First-principles data

LAK on r²SCAN geometries run on amorphous InGaZnO4 of low density (4.75 g/cm³), Ga atom (bonded to 4 O; 3.57 Å from the defect) at an O vacancy holding one H (charge -1; as H on metal; the missing O was bonded to 2 In, 1 Ga and 1 Zn; nearest metals Ga at 1.7 Å, Zn at 2.6 Å, In at 2.6 Å, In at 3.0 Å and Zn at 3.4 Å) (remark: such values missed their lab check; a learned potential made the glass; it may ionize in a larger cell; metals trap two of the electrons, and in HSE06 such forms are almost never as stable as charge +1; includes a lasting rearrangement of the glass) finished: ⁷¹Ga quadrupole coupling constant (C_Q) = 19.1 MHz
LAK on r²SCAN geometries run on amorphous gallium-zinc oxide (1:1 Ga:Zn), Ga atom (bonded to 4 O; 3.86 Å from the defect) at an O vacancy holding two H (charge +2; as one H on metal and a hydroxyl; the missing O was bonded to 2 Ga and 1 Zn; nearest metals Ga at 1.7 Å, Ga at 2.1 Å, Zn at 2.2 Å, Zn at 3.3 Å and Zn at 3.5 Å) (remark: such values missed their lab check; a learned potential made the glass; the sign means little, as η is near 1) finished: ⁷¹Ga quadrupole coupling constant (C_Q) = -14.0 MHz
LAK on r²SCAN geometries run on amorphous In-Ga-Zn-O (In:Ga:Zn = 3:1:2), Ga atom (neighbours O at 1.84, 1.84, 1.87 and 1.87 Å; nearest metal Zn at 2.86 Å; 3.72 Å from the defect) at interstitial H (charge +1; as a hydroxyl; nearest metals Zn at 2.3 Å, Zn at 2.3 Å, Zn at 2.5 Å, In at 2.6 Å and In at 2.7 Å) (remark: such values missed their lab check; a learned potential made the glass) finished: ⁷¹Ga quadrupole coupling constant (C_Q) = 10.9 MHz, quadrupolar asymmetry parameter ηQ = 0.30
r²SCAN run on amorphous indium-gallium oxide (1:1 In:Ga), Ga atom (bonded to 4 O; 3.81 Å from the defect) at an O vacancy (charge +2; the missing O was bonded to 1 In and 2 Ga; nearest metals Ga at 1.9 Å, In at 2.5 Å, Ga at 2.7 Å, In at 3.4 Å and Ga at 3.5 Å) (remark: such values missed their lab check; a learned potential made the glass; includes a lasting rearrangement of the glass) finished: ⁷¹Ga quadrupole coupling constant (C_Q) = 22.6 MHz, quadrupolar asymmetry parameter ηQ = 0.84
r²SCAN with semicore states run on amorphous In-Ga-Zn-O (In:Ga:Zn = 4:2:3), Ga atom (bonded to 5 O at 1.84 to 2.10 Å), pristine structure from quench run 2 (remark: such values missed their lab check; a learned potential made the glass) finished: ⁷¹Ga quadrupole coupling constant (C_Q) = 13.5 MHz
HSE06 on r²SCAN geometries run on amorphous indium-gallium oxide (1:5 In:Ga), Ga atom (bonded to 4 O; 3.09 Å from the defect) at an O vacancy (charge 0; the missing O was bonded to 2 In and 2 Ga; nearest metals In at 2.0 Å, In at 2.0 Å, Ga at 2.1 Å, Ga at 2.5 Å and Ga at 3.1 Å) (remark: such values missed their lab check; a learned potential made the glass) finished: ⁷¹Ga quadrupole coupling constant (C_Q) = -4.8 MHz
r²SCAN run on amorphous gallium-zinc oxide (5:1 Ga:Zn), Ga atom (bonded to 5 O at 1.89 to 1.97 Å) (the higher in coupling of 2 such), pristine structure from quench run 1 (remark: such values missed their lab check; a learned potential made the glass) finished: ⁷¹Ga quadrupole coupling constant (C_Q) = 13.6 MHz, quadrupolar asymmetry parameter ηQ = 0.56
r²SCAN run on amorphous In-Ga-Zn-O (In:Ga:Zn = 1:2:1), Ga atom (neighbours O at 1.82, 1.85, 1.89 and 2.02 Å; nearest metal Ga at 2.80 Å; 2.25 Å from the defect) at an O vacancy (charge +2; the missing O was bonded to 2 Ga and 1 Zn; nearest metals Zn at 2.2 Å, Ga at 2.3 Å, Ga at 2.6 Å, Zn at 3.3 Å and Zn at 3.5 Å) (remark: such values missed their lab check; a learned potential made the glass) finished: ⁷¹Ga quadrupole coupling constant (C_Q) = 51.5 MHz, quadrupolar asymmetry parameter ηQ = 0.38
LAK on r²SCAN geometries run on Ga2O3 (amorphous), Ga atom (bonded to 4 O and 1 H; to 4 O without the defect; 1.66 Å from the defect) at an O vacancy holding one H (charge -1; as H on metal; the missing O was bonded to 3 Ga; nearest metals Ga at 1.7 Å, Ga at 1.8 Å, Ga at 2.5 Å, Ga at 3.0 Å and Ga at 3.7 Å) (remark: such values missed their lab check; a learned potential made the glass; metals trap two of the electrons, and in HSE06 such forms are almost never as stable as charge +1) finished: ⁷¹Ga quadrupole coupling constant (C_Q) = 22.0 MHz
LAK on r²SCAN geometries run on amorphous In-Ga-Zn-O (In:Ga:Zn = 2:1:2), Ga atom (bonded to 5 O; 3.20 Å from the defect) at an O vacancy (charge 0; the missing O was bonded to 1 In and 2 Ga; nearest metals Ga at 1.6 Å, Ga at 1.6 Å, In at 2.7 Å, Ga at 3.2 Å and Zn at 3.3 Å) (remark: such values missed their lab check; a learned potential made the glass) finished: ⁷¹Ga quadrupole coupling constant (C_Q) = 13.0 MHz
HSE06 on r²SCAN geometries run on amorphous In-Ga-Zn-O (In:Ga:Zn = 5:1:6), Ga atom (bonded to 5 O; 3.97 Å from the defect) at an O vacancy holding one H (charge +1; as H on metal; the missing O was bonded to 1 In and 3 Zn; nearest metals Zn at 1.8 Å, In at 2.1 Å, Zn at 2.4 Å, Zn at 2.4 Å and In at 3.6 Å) (remark: such values missed their lab check; a learned potential made the glass) finished: ⁷¹Ga quadrupole coupling constant (C_Q) = -24.2 MHz
LAK on r²SCAN geometries run on amorphous In-Ga-Zn-O (In:Ga:Zn = 1:3:2), Ga atom (bonded to 5 O; 2.39 Å from the defect) at interstitial H (charge -1; as a hydroxyl; nearest metals Ga at 2.4 Å, Zn at 2.5 Å, In at 3.1 Å, Ga at 3.4 Å and Zn at 3.7 Å) (remark: such values missed their lab check; a learned potential made the glass; it may ionize in a larger cell; metals trap two of the electrons, and in HSE06 such forms are almost never as stable as charge +1) finished: ⁷¹Ga quadrupole coupling constant (C_Q) = 17.7 MHz